First-principles data

Compound & Symmetry & Functional & Volume per atom [Å3/atom] \\
\hline
BeB3P3O13 & No. 1 & r²SCAN & 10.8 \\